{"compound": "Li₃SmSb₂", "space_group": "P3̄m1", "method": "DFT-r2SCAN", "reflectance (450 nm) [%]": 41, "reflectance (550 nm) [%]": 40, "reflectance (633 nm) [%]": 42, "reflectance (650 nm) [%]": 43}
{"compound": "UOBr₂", "space_group": "Cm", "method": "r²SCAN+rVV10", "electrons per atom (filled shells, Br 4p)": 5.2, "band centre from the valence band top (filled shells, Br 4p) [eV]": -3.02}
{"compound": "MnPd₄Zn₃", "space_group": "Pmmm", "method": "DFT-r2SCAN", "energy of formation [eV/atom]": -0.57}
{"compound": "Ba₂CrHfO₆", "space_group": "I4/mmm", "method": "r²SCAN+U shifted to the HSE06 gap", "computed onset above band gap [eV]": 0.57, "onset of direct absorption at 10 per μm [eV]": 3.30, "direct absorption at 589 nm [per μm]": 0.063, "efficiency of an ideal solar cell 0.5 μm thick by direct absorption [%]": 11.9}
{"compound": "Hf₃Rh₂Au₃", "space_group": "P6̄2m", "method": "DFT-r2SCAN", "remark": "metallic, and in good metals electrons carry most of the heat", "bulk over shear modulus": 2.54, "longitudinal sound speed [km/s]": 4.06, "transverse sound speed [km/s]": 2.07, "mean sound speed [km/s]": 2.32, "Debye temperature [K]": 263, "minimum lattice thermal conductivity [W/(m K)]": 0.66}
{"compound": "YScC", "space_group": "P2₁/m", "method": "r²SCAN+rVV10", "states at the Fermi level [per eV per atom]": 0.43}
{"compound": "YMgPt₂Al₂", "space_group": "P3̄m1", "method": "DFT-r2SCAN", "interband ε2 (0.5 eV)": 78, "interband ε2 (0.75 eV)": 48, "interband ε2 (1 eV)": 28, "interband ε2 (1.25 eV)": 13, "interband ε2 (1.5 eV)": 11, "interband ε2 (2 eV)": 10}
{"compound": "SrAgSbSe3", "space_group": "P21/m", "method": "r²SCAN+rVV10", "distance to the next valence band [eV]": 0.08}
{"compound": "Hf₂RuGa₂", "space_group": "P4/mbm", "system": "Mössbauer signal from 99Ru nuclei", "method": "DFT-r2SCAN", "isomer shift against Ru metal (Ru) [mm/s]": -0.35, "quadrupole coupling (Ru) [mm/s]": 0.87, "field gradient Vzz (Ru) [×10²¹ V/m²]": 11.2, "field gradient's asymmetry (Ru)": 0.00}
{"compound": "Ir₇Sn₄B₃", "space_group": "P6₃/m", "method": "DFT-r2SCAN", "electrons per atom (filled shells, B 2p)": 2.5, "band centre from the Fermi level (filled shells, B 2p) [eV]": -5.14}
{"compound": "SnS₂", "space_group": "P6₃/mmc", "method": "r²SCAN+rVV10", "remark": "elastically unstable", "elastic constant (C11) [GPa]": 122, "elastic constant (C12) [GPa]": 29.9, "elastic constant (C13) [GPa]": 2.4, "elastic constant (C33) [GPa]": 22.7, "elastic constant (C44) [GPa]": -4.3}
{"compound": "Zn₄SiS₆", "space_group": "Cc", "method": "r²SCAN shifted to the HSE06 gap", "onset of direct absorption at 1 per μm [eV]": 3.18, "computed onset above band gap [eV]": 0.32, "onset of direct absorption at 10 per μm [eV]": 4.67, "direct absorption at 589 nm [per μm]": 0.00, "efficiency of an ideal solar cell 0.5 μm thick by direct absorption [%]": 3.3}